With r²SCAN + T-matrix and Boltzmann transport, we obtain for bromine incorporated on the oxygen sublattice in monoclinic gallium sesquioxide (threefold-coordinated O site with two octahedral Ga neighbors, charge state +1, free-carrier scattering neglected, defect concentration 1×10²⁰ cm⁻³, directionally averaged) (remark: this method missed its lab check on dopants that give free carriers; the defect's scattering is probably a little low) a lattice thermal conductivity at 300 K (free paths limited by boundaries to 20 nm) of 5.24 W/(m K), a lattice thermal conductivity at 300 K (free paths limited by boundaries to 100 nm) of 8.16 W/(m K) and a lattice thermal conductivity at 300 K (free paths limited by boundaries to 1000 nm) of 12.3 W/(m K).
With HSE06 (partly with r²SCAN force constants) + T-matrix and Boltzmann transport, we obtain for a vacancy on the O sublattice of rutile germanium(IV) oxide [P42/mnm, #136] (neutral defects, 1 × 10²⁰ cm⁻³, directionally averaged) (remark: the same calculation in r2SCAN missed its lab check; a lower structure may have been missed; this charge state may not be the stable one) a lattice thermal conductivity at 300 K (free paths limited by boundaries to 20 nm) of 13.0 W/(m K), a lattice thermal conductivity at 300 K (free paths limited by boundaries to 100 nm) of 20.8 W/(m K) and a lattice thermal conductivity at 300 K (free paths limited by boundaries to 1000 nm) of 29.4 W/(m K).
With HSE06 (partly with r²SCAN force constants) + T-matrix and Boltzmann transport, we obtain for hydrogen at an interstitial site in monoclinic zirconium(IV) oxide [P21/c, #14] (charge state +1, free-carrier scattering neglected, defect concentration 1×10²⁰ cm⁻³, lattice parameters a < b < c) (remark: the same calculation in r2SCAN missed its lab check on dopants that give free carriers; the defect's scattering is probably a little low; the host's anharmonic force constants fit less well than usual) a lattice thermal conductivity at 300 K (along b) of 11.3 W/(m K).
With PBEsol (partly with r²SCAN force constants) + T-matrix and Boltzmann transport, we obtain for carbon at an interstitial site in beta-trisilicon tetranitride [P63/m, #176] (charge state -2, free-carrier scattering neglected, defect concentration 1 × 10²⁰ cm⁻³, directionally averaged) (remark: the same calculation in r2SCAN missed its lab check on dopants that give free carriers; the defect's scattering is probably a little low; this method makes the pure crystal's conductivity far too high) a lattice thermal conductivity at 300 K (with only the defect's force-constant change, as if it had no mass) of 76.4 W/(m K).